Calculations on Al_i⁰ in CaCuAl (I4/mmm, No. 139) (30 atoms per supercell) with MS-PBEl yield a D(E) averaged from about 0.4 eV below to about 0.4 eV above EF of 0.352 states/eV per atom.

Calculations on a neutral Se-on-Te antisite (site 1 of 2) in Te3Se4 (C2/m) (35-atom cell) with ωB97X (remark: doubtful) yield a theoretical max. energy gap near EF of 4.504 eV and a theoretical HOMO-LUMO energy gap ΔEHL of 4.504 eV.

Calculations on Rh_S⁰ (next to 1 Ir and 3 Rh) in IrRh5S8 (I-4m2, No. 119) (28-atom cell, chemical potentials of the pure elements) with HSE06 (remark: doubtful: it includes the strain energy of another functional's geometry) yield a defect formation energy of 3.1 eV.

With HSE06, we obtain for a neutral In vacancy (next to 2 Ge and 4 S) in In4GeS3 (I4/mmm) (32-atom cell) a D(E) averaged from about 0.4 eV below to about 0.4 eV above EF of 0.183 states/eV per atom.

With rVV10, we obtain for As substituting for Sb (site 4 of 4) in Sb4Te3 (C2/m) (1 in 24) a theoretical HOMO-LUMO energy gap ΔEHL of 0.000 eV.

With BEEF-vdW, we obtain for V_Mo⁰ in Mo3Se3I (R-3, No. 148) (28-atom cell, chemical potentials of the pure elements) (remark: doubtful: it includes the strain energy of another functional's geometry) a defect formation energy of 1.9 eV.

With optPBE-vdW, we obtain for Nb_Pt in Sr3CuPtO6 (C2/c, No. 15) (on 1 of 4 sublattice sites) (remark: not the ground state) a net spin magnetization integrated over the cell of 3 μ_B and a max. atomic spin moment ms of 0.502 μ_B.

Calculations on ScHfGa6 (P4/mmm, No. 123) with r2SCAN+SOC yield a D(E) averaged from about 0.4 eV below to about 0.4 eV above EF of 0.306 states/eV per atom.

Calculations on ZrTa7Co2Ni2 (Cmm2, No. 35) with MACE-MPA-0 (machine-learned potential) yield a formation energy from the elements of -0.2 eV per atom.

With PBEsol, we obtain for Fr5Cl2I3 (C2/m, No. 12) a formation energy from the elements of -1.7 eV per atom.

Calculations on CrWN2 (R3m, No. 160) with HSE06 (remark: not the ground state) yield a theoretical VBM–CBM gap of 0.0 eV.

Calculations on Sc12ZrAl3 (P4/mmm) with PBEsol yield a D(E) averaged from about 0.4 eV below to about 0.4 eV above EF of 1.277 states/eV per atom.

With WC, we obtain for V_O⁰ (site 3 of 4) in Na4TiO4 (P-1, No. 2) (36 atoms per supercell) a theoretical max. energy gap near EF of 2.157 eV and a theoretical HOMO-LUMO energy gap ΔEHL of 1.362 eV.

Calculations on LaMoN3 (P21/m, No. 11) with mBJ yield a theoretical VBM–CBM gap of 1.8 eV.

Calculations on V_K⁰ in KHfO3 (C2/m, No. 12) (40 atoms per supercell) with r²SCAN yield a mean outward relaxation of the nearest neighbours around the defect of -0.004 Å and a maximum host-atom displacement Δr_max of 0.324 Å.

Calculations on V_Ag⁰ (10-fold site) in Ca5Ag3 (Fmmm, No. 69) (32 atoms per supercell) with r²SCAN yield a mean outward relaxation of the nearest neighbours around the defect of 0.070 Å and a maximum host-atom displacement Δr_max of 0.090 Å.

With r²SCAN, we obtain for RbNaSe (100) (P4/nmm, No. 129) (4.8 Å thick layer) an electron affinity χ of 0.9 eV.

Calculations on RbAlPH (11-20) (P63mc, No. 186) (4.0 Å thick layer) with PET-OMat-S (machine-learned potential) yield a surface energy γ of 0.4 J m-2.

Calculations on TiSiSb (100) (P4/nmm, No. 129) (5.4 Å thick layer) with vdW-DF-cx (remark: doubtful: it includes the strain energy of another functional's geometry) yield a surface energy γ of 1.8 J m-2.

With MACE-MPA-0+D3(BJ) (machine-learned potential), we obtain for V_C⁰ in C2BiO3 (C2/m, No. 12) (36-atom cell, chemical potentials of the pure elements) a defect formation energy of 0.1 eV.

Calculations on Cs2LiAgBr4 (P4mm) with r2SCAN+D3(BJ) yield a CBM effective mass of 0.35 m_e.

With r2SCAN+SOC, we obtain for V_La⁰ in LaYP2 (P4/mmm, No. 123) (32-atom cell, chemical potentials of the pure elements) a defect formation energy of 7.6 eV.

Calculations on Al_Cd (site 3 of 4) in Cd4ZnSeTe4 (Cm, No. 8) (doped with 25% aluminum) with r²SCAN yield a unit-cell parameter a of 14.73 Å, a length of lattice vector b of 4.609 Å, a lattice constant c of 10.93 Å, an average bond length at the dopant site (4 nearest neighbors) of 2.686 Å and a relative change in volume per atom of -0.411 %.

Calculations on As substituting for S (site 7 of 10) in Ta3S5 (P1) (1 in 20) with r²SCAN yield a unit-cell parameter a of 5.808 Å, a length of lattice vector b of 7.132 Å, a lattice constant c of 7.896 Å, an average bond length at the dopant site (3 nearest neighbors) of 2.577 Å and a relative change in volume per atom of 0.517 %.